r2SCAN run on Si on Ga's site with added H near the interface of SiO2 on the polar faces of GaN, d = 3.3 Å into GaN, interface 1: Ga-polar GaN(0001)/SiO2 (remark: one site in one model; its depth differs with its charge; the same calculation in HSE06 missed its lab check) finished: +2/+1 trap level above the GaN valence band edge = 1.57 eV, +1/0 trap level above the GaN valence band edge = 2.09 eV
HSE06 run on a Si dangling bond (backed by three N) with added NH2 near the interface of Si3N4 on the polar faces of GaN, 1.0 Å into the amorphous Si3N4 from interface 2, the N face, (000-1), of GaN against Si3N4 (remark: one site in one model; a metastable level; the glass itself may hold the carrier; a lower structure may be missing; the carrier is trapped on other atoms nearby; this method missed its lab check) finished: +1/0 trap level above the GaN valence band edge = 0.82 eV
HSE06 run on O vacancy with added H near the Al2O3/GaN(0001) interface, 2.7 Å into amorphous Al2O3 from interface 1 (Ga face, (0001), of GaN) (remark: one site in one model; the passivant doesn't stay bonded at the defect; includes a wider rearrangement of the stack; its depth differs with its charge; this method missed its lab check) finished: +3/+1 trap level above the GaN valence band edge = 2.19 eV
TASK run on N-vacancy defect near the interface between Al2SiO5 and GaN(0001), d = 0.8 Å into GaN, interface 2: N-polar GaN(000-1)/Al2SiO5 (remark: one site in one model; includes a wider rearrangement of the stack; the same calculation in HSE06 missed its lab check) finished: +3/+1 trap level above the GaN valence band edge = 0.22 eV, +1/-1 trap level above the GaN valence band edge = 3.05 eV
r2SCAN run on O-vacancy defect near the interface between HfO2 and GaN(0001), 2.1 Å into amorphous HfO2 from interface 2 (N face, (000-1), of GaN), site bonded to 3 Hf (remark: one site in one model; the same calculation in HSE06 missed its lab check) finished: +1/0 trap level above the GaN valence band edge = 2.36 eV
HISS run on Si on Ga's site with added H near the interface of pseudomorphic Al0.25Ga0.75N on GaN(0001), d = 3.6 Å into GaN, interface 1: Ga-polar GaN(0001)/Al0.25Ga0.75N (remark: one site in one model; a metastable level in HSE06; the passivant doesn't stay bonded at the defect; the same calculation in HSE06 missed its lab check) finished: +2/+1 trap level above the GaN valence band edge = 4.03 eV, +1/0 trap level above the GaN valence band edge = 1.66 eV